According to transition-state theory on rev-vdW-DF2//r2SCAN+rVV10, the reaction MoO2Br2 → MoO2Br* + Br* on hydroxylated monoclinic ZrO2(-111), with 4.5 bridging OH per nm² (1.33 nm² cell, gas at 10 Pa) (remark: this method missed its lab check on sticking probabilities; an approximate top, which may be no true saddle; an unconfirmed saddle; includes a rearrangement of the surface; the adsorbed molecule has a nearly broken bond; with estimated vibrations) has a log10 of the forward rate constant from the adsorbed state (s⁻¹) at 250 °C of 11.7. At the r2SCAN meta-GGA level, boron trapped by the titanium vacancy in SiTi [Pnma] (B next to 3 Si and 6 Ti, host Si displaced off the lattice sites, including the vacancy's formation, B taken from α-rhombohedral B, removed Ti referred to the pure element) (remark: not checked against measurements) shows a solution energy without ZPE correction of 3.72 eV.